| Compound | Space group | System | Theory | Result |
|---|---|---|---|---|
| beta-GaSe | P63/mmc, no. 194 | substitutional antimony impurity at the selenium site | HSE06 | acceptor ionization energy (0/−1) 0.30 eV; (0/−1) level's depth below the conduction band minimum 1.59 eV |
| BeSiAsP | I212121, no. 24 | arsenic monovacancy | DD-RSH-CAM | (+1/0) level relative to the valence band maximum 0.88 eV; donor ionization energy (+1/0) 0.71 eV; acceptor ionization energy (0/−1) 1.45 eV; (0/−1) level's depth below the conduction band minimum 0.15 eV |